compound; symmetry; system; method; remark; result
orthorhombic Ag₂GeSeTe₂; Cmc2₁, no. 36; electrons as charge carriers; r²SCAN with spin–orbit coupling; The undoped crystal's own electrons and holes change the coefficient by 10 μV/K or more up to 10¹⁹ per cm³ at 600 K and up to 10²⁰ at 900 K, and the second set's often at heavier doping and lower temperature too. Those values hang on the gap, and on giving electrons and holes the same relaxation time. r2SCAN usually makes a gap too narrow. HSE06 gives these bands a gap of 0.53 eV; "thermopower S with 1e+18 carriers/cm³ at 900 K -77 μV/K; thermopower S with 1e+19 carriers/cm³ at 900 K -108 μV/K; thermopower S with 1e+20 carriers/cm³ at 900 K -176 μV/K; thermopower S with 1e+21 carriers/cm³ at 900 K -93 μV/K"
Zn2InO2(PO4); C2/c; electrons; r²SCAN with spin–orbit coupling; -; "thermopower S with 1e+18 carriers/cm³ at 900 K -501 μV/K; thermopower S with 1e+19 carriers/cm³ at 900 K -305 μV/K; thermopower S with 1e+20 carriers/cm³ at 900 K -130 μV/K"
InNbO4; Pnc2; holes; HSE06 with spin–orbit coupling; -; "thermopower S with 1e+18 carriers/cm³ at 900 K 814 μV/K; thermopower S with 1e+19 carriers/cm³ at 900 K 616 μV/K; thermopower S with 1e+20 carriers/cm³ at 900 K 418 μV/K; thermopower S with 1e+21 carriers/cm³ at 900 K 226 μV/K"
hexagonal BO₃SbSr₃; P6₃/mmc, no. 194; hole carriers; HSE06 with spin–orbit coupling; -; "thermopower S with 1e+18 carriers/cm³ at 900 K 787 μV/K; thermopower S with 1e+19 carriers/cm³ at 900 K 589 μV/K; thermopower S with 1e+20 carriers/cm³ at 900 K 393 μV/K; thermopower S with 1e+21 carriers/cm³ at 900 K 210 μV/K"
monoclinic ordered In₀.₇₅Al₀.₂₅N; Cm, no. 8; hole carriers; r²SCAN with spin–orbit coupling; The undoped crystal's own electrons and holes change the coefficient by 10 μV/K or more up to 10¹⁹ per cm³ at 900 K, and the second set's often at heavier doping and lower temperature too. Those values, of which some even have their sign reversed, hang on the gap, and on giving electrons and holes the same relaxation time. r2SCAN usually makes a gap too narrow. HSE06 gives these bands a gap of 1.42 eV; "thermopower S with 1e+18 carriers/cm³ at 900 K -39 μV/K; thermopower S with 1e+19 carriers/cm³ at 900 K 536 μV/K; thermopower S with 1e+20 carriers/cm³ at 900 K 369 μV/K; thermopower S with 1e+21 carriers/cm³ at 900 K 198 μV/K"
monoclinic BaBi₂O₄; C2/m, no. 12; electrons as charge carriers; r²SCAN with spin–orbit coupling; -; "thermopower S with 1e+18 carriers/cm³ at 900 K -646 μV/K; thermopower S with 1e+19 carriers/cm³ at 900 K -448 μV/K; thermopower S with 1e+20 carriers/cm³ at 900 K -252 μV/K; thermopower S with 1e+21 carriers/cm³ at 900 K -75 μV/K"
monoclinic Al₈Mo₃; C2/m, no. 12; electrons as charge carriers; r²SCAN with spin–orbit coupling; The undoped crystal's own electrons and holes change the coefficient by 10 μV/K or more up to 10²⁰ per cm³ at 300 K, up to 10²⁰ at 600 K and up to 10²⁰ at 900 K, and the second set's often at heavier doping and lower temperature too. Those values hang on the overlap, and on giving electrons and holes the same relaxation time. HSE06 gives these bands a gap of 0.18 eV; "thermopower S with 1e+18 carriers/cm³ at 900 K -58 μV/K; thermopower S with 1e+19 carriers/cm³ at 900 K -60 μV/K; thermopower S with 1e+20 carriers/cm³ at 900 K -73 μV/K; thermopower S with 1e+21 carriers/cm³ at 900 K -63 μV/K"
monoclinic CdK₂N₁₂; C2/m, no. 12; electrons as charge carriers; HSE06 with spin–orbit coupling; -; "thermopower S with 1e+18 carriers/cm³ at 900 K -760 μV/K; thermopower S with 1e+19 carriers/cm³ at 900 K -562 μV/K; thermopower S with 1e+20 carriers/cm³ at 900 K -363 μV/K; thermopower S with 1e+21 carriers/cm³ at 900 K -157 μV/K"
orthorhombic O₇Ti₂Zn₃; Cmc2₁, no. 36; hole carriers; r²SCAN with spin–orbit coupling; -; "thermopower S with 1e+18 carriers/cm³ at 900 K 888 μV/K; thermopower S with 1e+19 carriers/cm³ at 900 K 690 μV/K; thermopower S with 1e+20 carriers/cm³ at 900 K 492 μV/K; thermopower S with 1e+21 carriers/cm³ at 900 K 297 μV/K"
rhombohedral GaHgSbTe; R3m, no. 160; electrons as charge carriers; HSE06 with spin–orbit coupling; -; "thermopower S with 1e+18 carriers/cm³ at 900 K -82 μV/K; thermopower S with 1e+19 carriers/cm³ at 900 K -121 μV/K"
Ge3Te2Se; P-3m1; electrons; r²SCAN with spin–orbit coupling; The undoped crystal's own electrons and holes change the coefficient by 10 μV/K or more up to 10¹⁸ per cm³ at 300 K, up to 10¹⁹ at 600 K and up to 10²⁰ at 900 K, and the second set's often at heavier doping and lower temperature too. Those values, of which some even have their sign reversed, hang on the gap, and on giving electrons and holes the same relaxation time. r2SCAN usually makes a gap too narrow. HSE06 gives these bands a gap of 0.29 eV; "thermopower S with 1e+18 carriers/cm³ at 900 K 40 μV/K; thermopower S with 1e+19 carriers/cm³ at 900 K -14 μV/K; thermopower S with 1e+20 carriers/cm³ at 900 K -262 μV/K; thermopower S with 1e+21 carriers/cm³ at 900 K -174 μV/K"
orthorhombic Ga₂GeLi₂S₆; Fdd2, no. 43; electrons as charge carriers; r²SCAN with spin–orbit coupling; -; "thermopower S with 1e+18 carriers/cm³ at 900 K -720 μV/K; thermopower S with 1e+19 carriers/cm³ at 900 K -522 μV/K; thermopower S with 1e+20 carriers/cm³ at 900 K -324 μV/K; thermopower S with 1e+21 carriers/cm³ at 900 K -127 μV/K"
Hg3TeSe2; Cc; holes; r²SCAN with spin–orbit coupling; The undoped crystal's own electrons and holes change the coefficient by 10 μV/K or more up to 10¹⁹ per cm³ at 300 K, up to 10²⁰ at 600 K and up to 10²⁰ at 900 K, and the second set's often at heavier doping and lower temperature too. Those values, of which some even have their sign reversed, hang on the gap, and on giving electrons and holes the same relaxation time. r2SCAN can close a real gap. HSE06 gives these bands a gap of 0.01 eV; "thermopower S with 1e+18 carriers/cm³ at 900 K -42 μV/K; thermopower S with 1e+19 carriers/cm³ at 900 K -16 μV/K; thermopower S with 1e+20 carriers/cm³ at 900 K 152 μV/K; thermopower S with 1e+21 carriers/cm³ at 900 K 97 μV/K"
anti-Ruddlesden-Popper Ca4Sb2O; I4/mmm; holes; HSE06 with spin–orbit coupling; -; "thermopower S with 1e+18 carriers/cm³ at 900 K 576 μV/K; thermopower S with 1e+19 carriers/cm³ at 900 K 380 μV/K; thermopower S with 1e+20 carriers/cm³ at 900 K 194 μV/K; thermopower S with 1e+21 carriers/cm³ at 900 K 66 μV/K"
tetragonal O₈SiZr₃; I4̄2m, no. 121; hole carriers; r²SCAN with spin–orbit coupling; -; "thermopower S with 1e+18 carriers/cm³ at 900 K 854 μV/K; thermopower S with 1e+19 carriers/cm³ at 900 K 656 μV/K; thermopower S with 1e+20 carriers/cm³ at 900 K 458 μV/K; thermopower S with 1e+21 carriers/cm³ at 900 K 260 μV/K"
monoclinic ordered CdGeAs₀.₅P₁.₅; C2, no. 5; hole carriers; r²SCAN with spin–orbit coupling; The undoped crystal's own electrons and holes change the coefficient by 10 μV/K or more up to 10¹⁸ per cm³ at 900 K, and the second set's often at heavier doping and lower temperature too. Those values hang on the gap, and on giving electrons and holes the same relaxation time. r2SCAN usually makes a gap too narrow. HSE06 gives these bands a gap of 1.34 eV; "thermopower S with 1e+18 carriers/cm³ at 900 K 629 μV/K; thermopower S with 1e+19 carriers/cm³ at 900 K 447 μV/K; thermopower S with 1e+20 carriers/cm³ at 900 K 266 μV/K; thermopower S with 1e+21 carriers/cm³ at 900 K 125 μV/K"